DFT results

r²SCAN gives a Nb atom occupying a Ta lattice site in trigonal Ta2C in P-3m1 a q_Bader(Nb) of 1.06 e, a Nb magnetic moment of 0 μB, a relaxation volume of 0.5 Å^3 and a shortest Nb-C interatomic distance of 2.20 Å.
r²SCAN predicts that C on O's site next to Nb on Hf's site in monoclinic HfO2 in P21/c (charge -1, on the O site with 4 Hf at 2.14 to 2.25 Å, atom: Nb with 1 C at 1.92 Å and 6 O at 2.03 to 2.28 Å, part of the defect) has a Nb Bader charge q (ground state) of 2.48 e.